Calculated properties

compound	symmetry	case	functional	remark	result
tetragonal ThPoO	P4/nmm	-	r²SCAN	-	energy of formation -2.74 eV/atom
cubic Ac2Sn2O7	Fd-3m	-	an optimally tuned hybrid (PBE-based)	-	tuned share of exact exchange at short range 24.3 %; spread of the Wannier function that it's tuned on 1.20 Å²
ZnTe with 10^18.5 sodium dopant atoms per cubic centimetre, synthesized at 700 °C with the anion share set to 1	-	-	VASP (PBEsol)	-	log10 of the holes per cm³ 18.90; acceptor level 0.0447 eV
monoclinic USiAs	P2_1/m	(001) face	RPBE	-	adsorption energy of H by RPBE 0.41 eV; adsorption energy of CO by RPBE -0.48 eV; adsorption energy of H less that of CO by RPBE 0.89 eV
Ca5Pd2Bi	I4/mcm	interstitial H	r²SCAN	-	binding energy of one added H atom 0.97 eV; volume that one added H atom takes up -5.1 Å³; change of the cell's net moment with one H atom added 0.00 μB
BPSe2S2	P-4	Be on B's site	a hydrogen-like model (on r²SCAN+rVV10's band mass)	a hydrogen-like estimate	defect's acceptor level by DD-RSH-CAM, above the valence-band top 0.11 eV; defect's deepest level by DD-RSH-CAM, from the nearer band edge 0.11 eV
CuPN2	I-42d	-	HSE06	-	computed least direct gap 3.64 eV
SnSe with 10^18.85 sodium dopant atoms per cubic centimetre, synthesized at 700 °C with the anion share set to 1	-	-	VASP (PBEsol)	-	log10 of the holes per cm³ 20.49; acceptor level 0.00147 eV; log10 of the compensating charge per cm³ 15.69; log10 of the solubility per cm³ 20.87; supersaturation -0.561 eV